Simulation summary

the H-elimination step Mo((CH3)3CN)2(N(CH3)2)2* → Mo((CH3)3CN)2(CH3NCH2)(N(CH3)2)* + H* on an Mo(321) surface carrying 16.2 B atoms nm⁻² (simulation cell of 1.67 nm² in the surface plane) was studied in harmonic transition-state theory on r2SCAN+rVV10//rev-vdW-DF2 (remark: the same calculation in rev-vdW-DF2 missed its lab check on clean surfaces' barriers; the barrier may be far too high, as the path may not begin at the reactant's lowest pose; only an estimate, as no saddle converged; may be too fast, as any rise to the separated fragments isn't counted), where its log10 of the reaction probability per collision from the gas (300 °C) equals 0.0.
Within harmonic transition-state theory on r2SCAN+rVV10//rev-vdW-DF2, the reaction (CH3)3CNH2* → CH3C(CH2)(CH3)NH2* + H* on Ru(0001) precovered with 0.6 cymene per nm² (1.59 nm² cell, cymene: p-cymene) (remark: the same calculation in rev-vdW-DF2 missed its lab check on clean surfaces' barriers; any barrier to entering the layer is left out; may be too fast, as any rise to the separated fragments isn't counted) is found to have a log10 of the reaction probability per collision from the gas (300 °C, if the layer doesn't block it) of 0.0.
Ir(acac)(CO)2* → Ir(CO)2* + acac* on Ir(111)/CH3 (6.2 CH3 per nm²) (1.61 nm² cell, acac: acetylacetonate) was studied in harmonic transition-state theory on RPBE//rev-vdW-DF2 (remark: DFT didn't follow the whole path; may be too fast, as any rise to the separated fragments isn't counted), where its log10 of the reaction probability per collision from the gas (300 °C, if the layer doesn't block it) equals -42.7.
Within harmonic transition-state theory on RPBE//rev-vdW-DF2, CH3CH2OH* → CH3CHOH* + H* on Rh(111) with 2.5 Me-amd per nm² (1.57 nm² cell, Me-amd: N,N'-dimethylacetamidinate) (remark: any barrier to entering the layer is left out) is found to have a log10 of the reaction probability per collision from the gas (300 °C, if the layer doesn't block it) of -15.3.